According to RPBE at r²SCAN's lattice, Na at the Hf position in baddeleyite-type hafnium(IV) oxide (defect charge -3, C1 point symmetry) has a mean distance from Na to 3 O neighbours (for the defect's Na) of 2.213 Å.